First-principles data

InGaZnO₄ [P2/m, #10], Li replacing Zn (Li_Zn), Ga and Zn ordered in rows, charge +1, spin 1, about C1 symmetry, nucleus: Zn with 4 O at 1.94 to 1.98 Å, 2.54 Å from the atom with the most spin by PBEsol on HSE06 geometries => quadrupole coupling eQVzz/h of ⁶⁷Zn -6.27 MHz, net spin on the atom (in its Voronoi cell) 0.027 electrons
gas-phase reaction Si(OMe)4 → Si(OMe)3 + OMe by a collision-limit estimate on ωB97M-V//PBE0-D3(BJ) (remark: not checked against measurements) => log10 of an upper bound on the high-pressure rate constant in s⁻¹ (200 °C) -37.7, log10 of an upper bound on the high-pressure rate constant in s⁻¹ (300 °C) -27.7, log10 of an upper bound on the high-pressure rate constant in s⁻¹ (400 °C) -20.7
Ni2Si [Pnma], F trapped at a vacancy of Si, F next to 10 Ni, including the vacancy's formation, F taken from F2 gas, removed Si referred to the pure element by r2SCAN (remark: not checked against measurements) => solution energy (without zero-point energy) 1.05 eV, solution energy (with zero-point energy) 1.04 eV
adsorbed B atom on Cl-precovered Mo(110), Cl precoverage 8.9 × 10¹⁴ cm⁻², 1.12 nm² cell by RPBE//rev-vdW-DF2 (remark: the same calculation in rev-vdW-DF2 missed its lab check on clean surfaces; the surface itself rearranges; the layer rearranges into a higher form than its reference, and a lower one may exist; an adsorbed atom has sunk below the surface) => formation energy (against BH3(g) and H2(g)) -0.46 eV, change in adsorption energy from the clean surface (positive if weaker) 0.31 eV
Ge, vacancy–vacancy defect pair (V_Ge–V_Ge), at the measured lattice, charge -3, spin 1/2, about C1 symmetry, nucleus: Ge with 4 Ge at 2.45 to 2.52 Å, 2.52 Å from the atom with the most spin by PBEsol on HSE06 geometries (remark: probably depends on the cell's size; sensitive to the k-mesh; rough, as it's sensitive to the k-mesh; the isotropic part lacks core polarization) => isotropic ⁷³Ge hyperfine coupling a -9.45 MHz, axial ⁷³Ge hyperfine coupling b (A∥ = a + 2b) -1.14 MHz
bare Ru(0001) surface, bis(acetylacetonato)dicarbonylruthenium adsorbed on a full inhibitor layer of aniline (bound by aniline → C6H6N* + ½ H2; 1.9 per nm²), 1.57 nm² cell by transition-state theory on optB88-vdW//r2SCAN+rVV10 (remark: not checked against measurements; with estimated vibrations) => Arrhenius activation energy of molecular desorption (250 °C) 2.15 eV, log10 of the rate constant of molecular desorption in s⁻¹ (150 °C) -5.3, log10 of the rate constant of molecular desorption in s⁻¹ (250 °C) -0.4, log10 of the rate constant of molecular desorption in s⁻¹ (350 °C) 3.0
amorphous In-Ga-Zn oxide (In:Ga:Zn = 2:3:1), O atom (bonded to 1 In and 3 Ga; 2.46 Å from the defect) at interstitial H (charge +1; as a hydroxyl; nearest metals Ga at 2.4 Å, Ga at 2.5 Å, Ga at 2.8 Å, Ga at 2.8 Å and In at 3.2 Å) by r2SCAN (remark: not checked against measurements; a learned potential made the glass; without the cell's charged background, about 0.2 eV higher per unit of positive charge; with the core hole its sign may differ) => initial-state O 1s binding-energy shift (relative to its element's mean in the defect-free film) 0.64 eV, initial-state O 1s binding-energy shift (relative to the same atom without the defect) 0.17 eV
corundum (Al₂O₃), Rh replacing Al (Rh_Al), neutral, 1e20 defects/cm³, averaged over directions by HSE06 (partly with r2SCAN force constants) + T-matrix and Boltzmann transport (remark: the same calculation in r2SCAN missed its lab check) => reduction of the lattice thermal conductivity at 300 K 19 %, added thermal resistivity at 300 K 6.2 m K/kW
bilayer of α-In2Se3 (fourfold side up) on α-In2Se3 (fourfold side down) in AbBcA AcBbA stacking, at -4% biaxial strain, sites lettered from the bottom, anions in capitals by r2SCAN+rVV10 (remark: not checked against measurements; a layer's own planes slip at some shifts, so it may keep its form only by symmetry) => energy relative to AbBcA BaCcB stacking 82.10 meV per unit cell, interlayer spacing between the facing atomic planes 3.840 Å
pristine W(110), O atom (bonded to 3 W of the surface; one of 4 alike) of reacted RuO4 (split into Ru (on W) and 4 × O (on W)), coverage 0.88 per nm² by PBEsol ΔSCF on r2SCAN+rVV10 geometries (remark: not checked against measurements; other products may be lower) => core-level O 1s binding-energy shift (relative to O bonded to Ru in gaseous RuO4, after adding the adsorbate-free surface's work function) -3.80 eV
the third transition state in the aqueous cleavage of the Si-O bond of SiF2-O in the ring SiF2O(SiH2O)3 (a cluster model of SiO2) by water (helped by H3PO4), 3 further explicit waters, etchant at 1 mol/L, associative path; at this point: Si-O breaks and 2 H transfers by ωB97M-V/SMD//B3LYP-D4 => Si-O Wiberg bond order (bond to the leaving group) 0.43, intrinsic atomic orbital charge on the central Si 1.96 e, intrinsic atomic orbital charge on the leaving O -0.92 e
Os [P6₃/mmc, #194], unsupported Ø 1 nm nanowire with [0001] axial orientation, made, 24 atoms per repeat, 300 K, current along the wire, by projection on atomic spheres by r2SCAN (remark: magnetic here, unlike the bulk, perhaps spuriously; functionals differ widely on its moments) => share of the ballistic conductance (on the undercoordinated atoms) 79.0 %
otherwise H-covered Si(001)-2×1 with rebonded SB steps, reaction BH3(g) → BH2* + H* (dissociative adsorption) at the two atoms of the upper terrace's last dimer (bare Si and bare Si), 4.73 nm² cell by HSE06-D3(BJ)//r2SCAN+rVV10 (remark: r2SCAN+rVV10 missed its lab check on barriers) => activation barrier (from the adsorbed state) 0.08 eV, transition-state energy (relative to the separated reactants) -2.13 eV, reverse barrier 0.02 eV
CH₃CH₂CH₂C on Rh(211) by optB88-vdW//rev-vdW-DF2 (remark: the same calculation in rev-vdW-DF2 missed its lab check) => formation energy (against CH4(g) and H2(g)) 2.08 eV
the aqueous cleavage of the Si-Si bond of Si(SiH3)(OH)2-SiH3 (a cluster model of silicon) by OH⁻ with N(CH3)4⁺, 3 further explicit waters, etchant at 1 mol/L, its parts already together, associative path by r2SCAN-D4/SMD//B3LYP-D4 (remark: this method missed its lab check) => Gibbs energy of the reactant complex relative to the separated reactants (25 °C) -30.7 kJ/mol, Gibbs energy of the first transition state relative to the separated reactants (Si-O forms, 25 °C) 27.1 kJ/mol, Gibbs energy of the first intermediate relative to the separated reactants (adduct, 25 °C) 8.4 kJ/mol, Gibbs energy of the second intermediate relative to the separated reactants (with the bond broken and a new group on the center, 25 °C) -22.7 kJ/mol, Gibbs energy of the third transition state relative to the separated reactants (H transfer, 25 °C) -30.5 kJ/mol, Gibbs energy of the product complex relative to the separated reactants (25 °C) -123.9 kJ/mol
the gas-phase protolysis SiH2Cl2 + HCOOH → SiHCl2OCHO + H2 by ωB97M-V//ωB97X-D3(BJ) => Eckart tunneling factor at the highest transition state (100 °C) 1.8, Eckart tunneling factor at the highest transition state (200 °C) 1.4, Eckart tunneling factor at the highest transition state (300 °C) 1.3, Eckart tunneling factor at the highest transition state (400 °C) 1.2
a-SiO₂ with 1.4 free OH/nm², one impact of a neutral 25 eV Ar atom, incident along the normal, on a line that passes 0.34 Å from O 0.6 Å below the top and 1.46 Å from Si 1.2 Å below the top, slab at 0 K, depths below the host's highest atom, negative above it by r2SCAN molecular dynamics (remark: one trajectory, not a mean; a learned potential made the glass) => depth of the projectile (at 1.2 fs) -2.67 Å, depth of the projectile (at 7.1 fs) -2.02 Å, depth of the projectile (at 13.1 fs) -1.38 Å, depth of the projectile (at 19.8 fs) -0.74 Å, depth of the projectile (at 21.3 fs) -0.63 Å, depth of the projectile (at 32 fs) -0.11 Å
bixbyite In2O3 [Ia-3], interstitial N, charge +3, C2 symmetry, local vibrational mode: the highest of 3 by r2SCAN (remark: its lab check passed, but had no case like this) => harmonic wavenumber 1246 cm-1, harmonic wavenumber (¹⁵N in place of ¹⁴N at the defect's N) 1224 cm-1
β-Si₃N₄, H–B defect pair (Hᵢ–B_Si), in its lowest form at each charge by r2SCAN (remark: the pair may not be bound; not checked against measurements) => relaxation volume (charge -2, Fermi level at the valence band top) -0.2 Å³, relaxation volume (charge -2, Fermi level at the conduction band bottom) -4.9 Å³, slope of the formation energy with tensile biaxial strain in the (001) plane (charge -2, Fermi level at the valence band top) -92 meV/%, slope of the formation energy with tensile strain under uniaxial stress along [100] (charge -2, Fermi level at the valence band top, minimum over orientations) -79 meV/%, slope of the formation energy with tensile strain under uniaxial stress along [100] (charge -2, Fermi level at the valence band top, maximum over orientations) 6 meV/%
the reaction CH3CH(CH3)NCCHN* → CH3C(CH3)NCCHN* + H* on Co/Si-terminated CoSi(100) by optB88-vdW//rev-vdW-DF2 (remark: the same calculation in rev-vdW-DF2 missed its lab check) => activation barrier from the adsorbed reactant 1.13 eV
Ce-doped t-HfO₂ (P42/nmc, 6.25% Ce on cation sites), clamped to the polar phase's (111) plane at -2% biaxial strain, in its own lowest orientation, one quasi-random Hf30Ce2O64 cell by PBEsol (remark: the same calculation in r2SCAN+rVV10 missed its lab check; the tetragonal cell is distorted, and is tetragonal only on average) => mean static permittivity (at fixed strain) 24.5, static permittivity normal to the film (at fixed strain, with its fourfold axis at about 55° to the film's normal) 20.5, lowest principal static permittivity (at fixed strain) 17.1, middle principal static permittivity (at fixed strain) 24.1, highest principal static permittivity (at fixed strain) 32.1
an O vacancy in amorphous In-Zn oxide (In:Zn = 5:1), 174-atom sample no. 1 by HSE06 + transition-state theory with r2SCAN prefactors (remark: a learned potential made the glass; not checked against measurements) => log10 of the defect's diffusivity in cm²/s (charge +2, at 100 °C) -18.1, log10 of the defect's diffusivity in cm²/s (charge +2, at 200 °C) -14.6, log10 of the defect's diffusivity in cm²/s (charge +2, at 300 °C) -12.3, log10 of the defect's diffusivity in cm²/s (charge +2, at 400 °C) -10.8
a-SiCN:H (39 at.% H, Si₃₆N₂₂C₂₈H₅₄), reaction Si-N + H2O → Si-OH + H-N of one molecule with one Si-N bond, at one 1.72 Å bond picked as typical, with the attacked Si bonded to 4 N, and the leaving N to 3 Si at angles of 120° and 127° to the bond, at the transition state by r2SCAN+rVV10 (remark: the glass is a bond-switching model; other bonds change too; the attacked bond doesn't fully break) => imaginary wavenumber with the rest of the glass held still 1099 cm-1, distance from the attacked Si to the leaving N 1.79 Å, distance from the attacked Si to the molecule's O 2.52 Å, distance from the molecule's O to the transferred H 1.29 Å, distance from the leaving N to the transferred H 1.29 Å
TaC [Fm-3m, #225], vacancy-mediated migration of Co, on C's site, paired with a vacancy of C by r2SCAN (remark: not checked against measurements; activation energies built on it missed their lab check) => migration barrier (in all three dimensions) 2.59 eV, top of the highest hop in which the guest moves (above the lowest guest-vacancy pair) 1.77 eV
decomposition of adsorbed SiF₃I to adsorbed SiF₃ and adsorbed I on the silicon-terminated (10-11) face of hexagonal MoSi₂ by harmonic transition-state theory on rev-vdW-DF2 (remark: this method missed its lab check on barriers; the surface itself rearranges) => log10 of the backward rate constant in s⁻¹ (300 °C, per site at unit coverages) -1.4
amorphous In-Ga-O with In:Ga = 1:5, Ga atom (bonded to 5 O; to 6 O without the defect; 2.49 Å from the defect) at an O vacancy (charge +2; the missing O was bonded to 1 In and 2 Ga; nearest metals Ga at 2.0 Å, In at 2.4 Å, Ga at 2.5 Å, Ga at 3.4 Å and Ga at 3.7 Å) by r2SCAN (remark: such values missed their lab check; a learned potential made the glass; the structure isn't a minimum in HSE06; includes a lasting rearrangement of the glass) => quadrupole coupling C_Q of ⁷¹Ga 24.4 MHz, field-gradient asymmetry η 0.47
Ge-doped m-Hf₀.₅Zr₀.₅O₂ (space group P21/c), 3.12 cat.% Ge, with uncompensated O vacancies at 1.56% of O sites, stress-free, one quasi-random Zr16Hf15GeO63 cell by r2SCAN+rVV10 => effective coordination number of O 3.4, mean bond length of O 2.129 Å
gaseous NCl2Br, name: bromodichloroamine by CCSD(T)//ωB97X-D3(BJ) => vertical ionization energy 10.17 eV
Pca2_1 Hf₀.₅Zr₀.₅O₂:Y with 6.25% Y on the cation sublattice and 1.56% compensating plus 3.12% uncompensated V_O on the O sublattice, stress-free, one quasi-random Hf15Zr15Y2O61 cell, single domain, axis 1 the long one and 3 along the polarization as counted from fluorite by r2SCAN+rVV10 (remark: not checked against measurements) => piezoelectric constant d33 -3.6 pm/V, piezoelectric constant d31 -0.9 pm/V, piezoelectric constant d32 -2.5 pm/V, piezoelectric constant d15 -2.2 pm/V, piezoelectric constant d24 7.5 pm/V, piezoelectric constant d33,f of a clamped film (along c) -4.81 pm/V
the reaction Ti(CH3)Cl3* + Si* → Ti(CH3)Cl2* + SiCl* on Si-terminated C49-TiSi2(021) (axes a < c < b) by harmonic transition-state theory on optB88-vdW//rev-vdW-DF2 (remark: the same calculation in rev-vdW-DF2 missed its lab check on barriers) => log10 of the forward rate constant in s⁻¹ (200 °C, per site at unit coverages) 6.0, log10 of the forward rate constant in s⁻¹ (300 °C, per site at unit coverages) 7.0, log10 of the forward rate constant in s⁻¹ (400 °C, per site at unit coverages) 7.7
monoclinic HfO₂ [P2₁/c, #14], Co interstitial (Coᵢ), net spin 1 μB at charge +2 and 2 μB at charge +1 by HISS (remark: a lower electronic state was found; the host also self-traps holes; such values missed their lab check) => emission width at 0 K (hole capture at charge +1) 0.63 eV
normal O site near the interface of an amorphous HfO₂ film on amorphous InGaZn₄O₇, 5.4 Å into the amorphous HfO2 from interface 1, total charge +1, reaction: O-H → H on another O, sought towards the channel's middle by HSE06 (remark: one path at one site in one model; not checked against measurements) => reverse barrier 0.74 eV